Calculated properties

1. h-BN-like Al0.67Sc0.33N with 8.33% La substitution on the cation sublattice, layers constrained to be planar, εxx = εyy = +3% referred to the wurtzite phase's (0001) plane, one SQS realization, Al28Sc16La4N48: HSE06 on r2SCAN+rVV10 geometries (remark: not checked against measurements) valence-band edge referenced to that of the wurtzite film, with anion-site alignment 0.77 eV, lowest unoccupied eigenvalue with the wurtzite film's set to zero (anion alignment) -0.65 eV
2. SiO2 on unstrained Si0.25Ge0.75(001), O atom (bonded to 2 Si at 1.61 to 1.62 Å with an angle of 160°; at the interface) in a stack: r2SCAN ΔSCF on HSE06 geometries (remark: atoms' shifts narrowly missed their lab check; one small model of the interface; the alloy is an ordered stand-in) O 1s XPS peak shift towards higher binding energy from the average position inside the amorphous SiO2 -1.13 eV
3. HfCp(NMe2)3 adsorbed on hydroxylated bixbyite Y2O3(111), with 3.1 bridging OH per nm², undissociated, 0.52 molecules/nm²: HSE06-D3//r2SCAN+rVV10 (remark: not checked against measurements; a bond of the surface opens) adsorption energy, negative when adsorption is favourable -1.73 eV
4. 4H-SiC, Ir substitutional on Si, at the h site of Si, total magnetic moment 0 μ_B for q = +1 and 1 μ_B for q = 0: DD-r2SCAN (remark: from an extrapolated curve; such barriers missed their lab check, and real ones can be far lower) classical electron capture barrier at charge +1 from the configuration coordinate diagram 1.34 eV
5. the gas-phase dissociative ionization e⁻ + MnH(CO)3 → MnH(CO)2 + CO⁺ + 2 e⁻: ωB97M-V//ωB97X-D3(BJ) (remark: not checked against measurements; a ground state's spin is unsure) thermodynamic threshold energy at 0 K 14.96 eV
6. wet-chemical Si-H bond oxidation by aqueous H2O2 in a SiH2(GeH3)-H cluster representing SiGe, 3 additional explicit water molecules, 1 M etchant, stepwise oxidation: r2SCAN-D4/SMD//B3LYP-D4 (remark: this method missed its lab check) G(reactant complex) − G(separated reactants) at 25 °C 28.6 kJ/mol, free energy of the adduct intermediate relative to the isolated reactants at 25 °C 85.0 kJ/mol, ΔG(TS2) vs. separated reactants (H–O forming, Si–H and O–O breaking, 25 °C) 94.3 kJ/mol, ΔG of the product complex vs. separated reactants (25 °C) -392.8 kJ/mol
7. H_i in a-InGaZnO4 (quench rate 3 K/ps), realization no. 6 of the 168-atom cell: r2SCAN + transition-state theory (remark: a learned potential made the glass; the activation energy is too high, to judge by measurements) log10 D (cm²/s) at 100 °C, q = +1 -20.4, log10 D (cm²/s) at 200 °C, q = +1 -16.1, log10 D (cm²/s) at 300 °C, q = +1 -13.4, log10 D (cm²/s) at 400 °C, q = +1 -11.5
8. H atom adsorbed on Mo(110) at a N precoverage of 8.0 nm⁻², simulation cell of 1.12 nm² in the surface plane: r2SCAN+rVV10//rev-vdW-DF2 (remark: the same calculation in rev-vdW-DF2 missed its lab check on clean surfaces) E_f [reference species: H2(g)] -0.41 eV, ΔΔE_ads vs. clean surface (positive = weaker binding) 0.40 eV